At the r²SCAN level, Ta10BiSb (C2/m) shows a Bi–neighbour distance averaged over the 14 closest atoms of 3.106 Å and a Sb–neighbour distance averaged over the 14 closest atoms of 3.098 Å.